Simulation summary

formula	system	functional	normal translational energy of SiCl at t = 40.3 fs [eV]	normal translational energy of SiCl at t = 47.53 fs [eV]	normal translational energy of SiCl at t = 53.98 fs [eV]	normal translational energy of SiCl at t = 61.74 fs [eV]	normal translational energy of SiCl at t = 68.58 fs [eV]
Cl-covered α-cristobalite SiO2(101) (4.9 Cl atoms/nm²)	recoil ejection of SiCl from the surface, COM kick to SiCl along the outward normal, E_recoil = 39.05 eV, 3 Si-O bonds to slab, group's Si at depth 1.88 Å from topmost atom, A_cell = 1.63 nm², T = 0 K, one run	r²SCAN molecular dynamics	18.38	17.34	16.80	16.44	16.29